Calculations on the complex formed by a Cl-on-C substitution and a Sc-on-Si substitution in 4H-carborundum (4H polytype, charge -1, spin 1/2, on the hexagonal site of C and the quasi-cubic site of Si, about C1 symmetry, nucleus: C with 4 Si at 1.84 to 1.90 Å, 1.84 Å from the atom with the most spin) with hybrid DFT (HSE06) yield a ¹³C isotropic hyperfine parameter a_iso of 31.3 MHz, a ¹³C anisotropic hyperfine parameter b (A∥ = a + 2b) of 1.92 MHz, a local spin population from Voronoi analysis of 0.029 electrons, a s-orbital spin population in the atom's PAW sphere of 0.004 electrons and a PAW-sphere p spin population of the atom of 0.005 electrons.

With PBEsol on HSE06 geometries, we obtain for the complex formed by S on a lattice site and S on a lattice site in diamond (carbon) (charge +1, spin 1/2, about C2h symmetry, nucleus: C with 3 C at 1.51 to 1.55 Å and 1 S at 1.73 Å, 1.73 Å from the atom with the most spin, mean of 4 alike) a ¹³C isotropic hyperfine parameter a_iso of 98.7 MHz, a ¹³C anisotropic hyperfine parameter b (A∥ = a + 2b) of 8.96 MHz and a local spin population from Voronoi analysis of 0.085 electrons.